Calculated properties

Crystal  Symmetry  Case  Method  Calculated minimum direct band gap [eV]
hexagonal-diamond Ge  P63/mmc  -2% biaxial strain in the (0001) plane  HSE  0.203